Computed values

ωB97X-D3(BJ) gives the gas-phase oxygen transfer Ir(hfac)(CO)2 + N2O → IrO(hfac)(CO)2 + N2 (hfac: hexafluoroacetylacetonate) a S(TS) − ΣS(isolated starting reactants) at 298 K and 1 bar for step 1 of 2 on the singlet path of -126.0 J/(mol K) and a ZPE contribution to ΔH‡ referenced to infinitely separated reactants (singlet channel, step 1 of 2) of -8.6 kJ/mol. HSE06 hybrid DFT gives the point defect Fe$_{\mathrm{Hf}}$ in hafnon (HfSiO$_{4}$) (charge -1, spin 5/2, about D2d symmetry, nucleus: Fe with 8 O at 2.07 to 2.32 Å, part of the defect and with the most spin) a N↑ − N↓ in the atom's Voronoi cell of 4.373 electrons, a N$_{s}$↑ − N$_{s}$↓ in the atom's PAW sphere of 0.014 electrons, a p-projected spin magnetization within the atom's PAW sphere of 0.014 electrons and an integrated d spin density inside the atomic PAW sphere of 4.302 electrons. HSE06 + one-dimensional multiphonon theory gives Ge on Al's site next to a vacancy of O in α-Al2O3 (R-3c) (net spin 1 μB at charge 0 and 0 μB at charge -1) (remark: depends on where the coupling is taken; such values missed their lab check badly, and real capture can be far faster) a σ$_{n}$(T = 300 K) for direct multiphonon capture of an electron at a defect of charge 0 of 4.3e-16 cm², a σ$_{n}$(T = 150 K) for direct multiphonon capture of an electron at a defect of charge 0 of 4.4e-16 cm², a σ$_{n}$(T = 450 K) for direct multiphonon capture of an electron at a defect of charge 0 of 5.3e-16 cm², an electron capture coefficient C$_{n}$ at 300 K by direct multiphonon capture, initial charge state 0 of 8.1e-09 cm³/s and an apparent activation energy for thermally activated electron capture, from σ$_{n}$(T) near 300 K, capture at charge 0 of 0.01 eV. RPBE//rev-vdW-DF2 predicts that the reaction TiCpCl3* → TiCl3* + (Cp)* on Si-terminated C54-TiSi2(111) precovered with 8.8 Si per nm² (1.36 nm² cell) (remark: the reactant is unbound in this method, so this means little) has an intrinsic activation energy of the surface step, from the adsorbed reactant of 2.13 eV. r2SCAN meta-GGA predicts that an O atom (bonded to 2 In and 1 Zn; 2.79 Å from the defect) at an O vacancy holding one H (charge -1; as H on metal; the missing O was bonded to 3 In and 1 Ga; nearest metals Ga at 1.6 Å, In at 1.8 Å, In at 2.3 Å, In at 2.7 Å and In at 3.4 Å) in a-In–Ga–Zn–O with cation ratio In:Ga:Zn = 3:1:1 (remark: such values missed their lab check; a learned potential made the glass; metals trap two of the electrons, and in HSE06 such forms are almost never as stable as charge +1) has a ¹⁷O quadrupole coupling C_Q (eQV_zz/h) of 5.72 MHz and an EFG asymmetry parameter η of 0.23. HSE06 hybrid DFT gives an N atom (bonded to 3 Si at 1.85 to 1.87 Å and 1 Se at 1.93 Å; bonded to the added Se; 3.4 Å into the amorphous Si3N4 from the interface) at an N dangling bond (backed by two Si) with Se in place of the N (charge +2; 5.3 Å into the amorphous Si3N4 from the interface) in a stack of SiO2 on Si3N4 (remark: one small model of the interface) a net charge on N from ground-state IAO population analysis of -0.94 e. r2SCAN on HSE06 geometries gives a C$_{\mathrm{O}}$-Si$_{\mathrm{Hf}}$ pair in o-HfO$_{2}$ (No. 29) (charge -1, spin 1/2, on the O site with 4 Hf at a mean 2.18 Å, about C1 symmetry, nucleus: O with 1 Si at 1.69 Å and 2 Hf at 2.07 to 2.24 Å, 2.64 Å from the atom with the most spin) (remark: this charge is never the stable one; the electron may be partly the host's own; in a test radical the isotropic part was over 25% off the all-electron value) an a$_{iso}$(¹⁷O) of -13.8 MHz and an axial component of the ¹⁷O hyperfine tensor, (A∥ − A$_{iso}$)/2 of -5.39 MHz. PBEsol ΔSCF on r2SCAN+rVV10 geometries gives a C atom (bonded to H and 2 C, and to Rh of the surface; one of 4 alike) of intact adsorbed benzotriazole on bare Rh(111) (coverage 1.01 per nm²) (remark: not checked against measurements) a core-level C 1s binding-energy shift (relative to C bonded to H and 2 C in gaseous benzotriazole, a mean over 4 such atoms, after adding the adsorbate-free surface's work function) of -0.94 eV. PBEsol on r2SCAN geometries predicts that nickel diffusing by the vacancy mechanism in Ru$_{2}$Al$_{3}$ (No. 139) (on Al's site, paired with a vacancy of Al, rich limits set by the pure elements or spontaneous vacancies, ignoring other compounds) (remark: the same calculation in r2SCAN missed its lab check; an upper bound; diffusion in real samples may be far faster) has a diffusion activation energy at the equilibrium vacancy concentration under Ru-rich conditions of 2.80 eV and a diffusion activation energy at the equilibrium vacancy concentration under Al-rich conditions of 3.92 eV. transition-state theory on r2SCAN+rVV10 predicts that the reaction C2H5* + H* → C2H6(g) (recombinative desorption) at two top atoms that face each other across a trough (Ga-C2H5 and Sb-H) on GaSb (110) surface, otherwise clean (1.58 nm² cell) (remark: this method missed its lab check on barriers) has a base-10 logarithm of the barrier-crossing rate constant in s⁻¹ at 400 °C of 5.5, a base-10 logarithm of the barrier-crossing rate constant in s⁻¹ at 550 °C of 6.8 and a base-10 logarithm of the barrier-crossing rate constant in s⁻¹ at 700 °C of 7.7. HSE06 hybrid DFT gives the point defect Ge$_{\mathrm{Se}}$ in ordered Mg$_{0.5}$Zn$_{0.5}$Se (No. 115) (an ordered alloy) (remark: the host's gap may be too narrow) an E(-/0) - E$_{VBM}$ of 1.91 eV and an E$_{CBM}$ - E(-/0) of 1.03 eV. HSE06 on r2SCAN geometries predicts that a Ga atom (bonded to 6 O; 3.31 Å from the defect) at an O vacancy with one H 2.5 Å away (charge -1; as H on metal; the missing O was bonded to 3 Ga; the metals nearest to the vacant site are Ga at 1.1 Å, Ga at 1.6 Å, Ga at 2.5 Å, Ga at 3.1 Å and Ga at 3.4 Å) in non-crystalline Ga$_{2}$O$_{3}$ (remark: such values missed their lab check; a learned potential made the glass; metals trap two of the electrons) has a C_Q (e²qQ/h) of ⁷¹Ga of 8.8 MHz. r2SCAN-D4/SMD//B3LYP-D4 gives Si-O bond breaking by acid hydrolysis (H$_{3}$O⁺, aqueous) in the Si(OSiH$_{3}$)F$_{2}$-OSiH$_{3}$ cluster model of SiO$_{2}$ (2 further explicit waters, etchant at 1 mol/L, associative path) (remark: this method missed its lab check; the change with temperature is unreliable; a lower path may exist; probably too high, as the hydronium must stay beside the bond) a log10 k (Eyring, per bond, k in s⁻¹, 80 °C, 1 M etchant) of -0.9 and a log10 k (Eyring, per bond, k in s⁻¹, 160 °C, 1 M etchant) of 0.0. LAK on r2SCAN geometries predicts that an In atom (bonded to 5 O; 3.54 Å from the defect) at interstitial H (charge -1; as H on metal; nearest metals In at 1.9 Å, Zn at 2.0 Å, In at 2.2 Å, In at 3.0 Å and In at 3.4 Å) in amorphous In-Zn oxide (In:Zn = 1:1) (remark: such values missed their lab check, which had only other elements; a learned potential made the glass; usually not the lowest form at this charge; includes a lasting rearrangement of the glass) has a ¹¹⁵In quadrupolar coupling constant C_Q of -298 MHz. G0W0@ωB97X-D3(BJ)//ωB97X-D3(BJ) gives gaseous Pt(CO) (name: carbonylplatinum) (remark: not checked against measurements) a BE of occupied level 7 (levels counted from the highest, degeneracies grouped) of 34.8 eV. r2SCAN meta-GGA predicts that an O atom (bonded to 1 In, 1 Ga and 2 Zn; 2.87 Å from the defect) at an O vacancy holding two H (charge +2; as one H on metal and a hydroxyl; the missing O was bonded to 1 In and 2 Ga; nearest metals Ga at 1.9 Å, In at 2.1 Å, Ga at 2.5 Å, In at 3.1 Å and Ga at 3.5 Å) in a-In–Ga–Zn–O with cation ratio In:Ga:Zn = 2:3:1 (remark: such values missed their lab check; a learned potential made the glass) has a ¹⁷O quadrupole coupling C_Q (eQV_zz/h) of -1.68 MHz and an EFG asymmetry parameter η of 0.39. r2SCAN+rVV10 gives the band of the O-H stretch of OH bonded to Si (5 modes per cell) at the reacting site before the step O-H* + MoO2Cl2 → O-MoO2Cl* + HCl on OH/Si(111) at 1 ML coverage (one OH atop each surface Si) (1.2 nm² cell) (remark: an idealized termination) a mean internuclear distance r of the bonds taking part in the stretch of 0.964 Å and a longitudinal interatomic force constant (Cartesian IFC) of the bond of 48.8 eV/Å². HSE06 ΔSCF on r2SCAN+rVV10 geometries gives a C atom (in C12H21O5Ti; bonded to 3 H and C; C-C 1.49 Å) of the adsorbed product of the step O-Ti(C5Me5)(OMe)2* + O3 → O-Ti(OMe)2(C5Me5O3)* (earlier: Ti(C5Me5)(OMe)3 binds at O-H and loses OMe as MeOH) on hydroxylated α-cristobalite SiO$_{2}$(101) (single silanols, 4.9 OH/nm²) (coverage 0.61 per nm²) (remark: its lab check passed, but had no case like this; the product may have lower forms) a C 1s core ionization energy (relative to the vacuum level of the surface with no adsorbate, calibrated using one experimental peak) of 291.19 eV. LC-ωPBE-D3(BJ)/SMD//B3LYP-D4 gives the aqueous oxidation of the Ge-Si bond of GeH2(SiH3)-SiH3 (a cluster model of SiGe) by H2O2 (1 further explicit water, etchant at 1 mol/L, multistep oxidation) (remark: this method missed its lab check; the change with temperature is unreliable; ωB97M-V's barriers for Ge and SiGe are far above those from measured etch rates) a log10 k (Eyring, per bond, k in s⁻¹, 80 °C, 1 M etchant) of -11.0. HSE06 hybrid DFT gives a N$_{\mathrm{Ge}}$-V$_{\mathrm{Ge}}$ pair in Ge (at the measured lattice, charge -2, spin 1/2, about Cs symmetry) (remark: probably depends on the cell's size; sensitive to the k-mesh) a summed spin population Σρ(Ge) of 1.00 electrons and a summed spin population Σρ(N) of 0.00 electrons. RPBE//rev-vdW-DF2 gives Zr(N(CH3)2)Cp adsorbed on Al-terminated D023-ZrAl3(110) (remark: the same calculation in rev-vdW-DF2 missed its lab check) an E$_{f}$ (vs. Zr(s), CH$_{4}$(g), NH$_{3}$(g), H$_{2}$(g)) of 6.31 eV. RPBE//rev-vdW-DF2 predicts that the elementary step HI* + O* → OH* + I* on Ti$_{5}$Si$_{3}$(0001) with mixed Si/Ti termination (remark: not checked against measurements; the program warned about an electronic state; an adsorbed atom has sunk below the surface) has a reaction energy at infinite separation of the adsorbed species of -1.30 eV. HSE06 on r2SCAN+rVV10 geometries predicts that monolayer NbOBr$_{2}$ in the NbOI$_{2}$ structure (at +2% strain along the halogen-bridged axis with the other axis held, relaxed from a polar start) (remark: not checked against measurements) has a computed E$_{g}$ of 1.75 eV. ωB97X-D3(BJ) predicts that the gas-phase oxidative addition PtCl2(CO) + H2S → PtH(SH)Cl2(CO) (remark: a species has a lower, rearranged form) has a reaction entropy ΔS$_{r}$ (298 K, 1 bar) of -147.2 J/(mol K) and a vibrational zero-point term in Δ$_{r}$H of 7.2 kJ/mol.